{"compound": "interstitial H near the interface of nitrided SiO2 on 4H-SiC(11-20)", "system": "1.5 Å into the 4H-SiC from interface 2, bonded to 1 N at charge +1, bonded to 2 Si at charge -1", "method": "TASK", "remark": "one site in one model; shallow levels aren't counted; its depth differs with its charge", "stable charge with the Fermi level at the VBM of 4H-SiC [e]": 1, "stable charge with the Fermi level at the CBM of 4H-SiC [e]": -1}